| crystal | symmetry | method | theoretical absorption onset relative to the band gap [eV] | direct-transition absorption onset at α = 10 × 10⁴ cm⁻¹ [eV] | α_dir(589 nm) [per μm] | maximum theoretical PV efficiency for a 0.5-micrometer-thick absorber (direct absorption only) [%] |
|---|---|---|---|---|---|---|
| RbAg3SeS | C2/m | r2SCAN shifted to the HSE06 gap | 0.06 | 2.26 | 7.8 | 28.1 |
| Ag5(PO4)Te | P4/nmm | r2SCAN shifted to the HSE06 gap | 0.40 | 2.81 | 2.5 | 18.7 |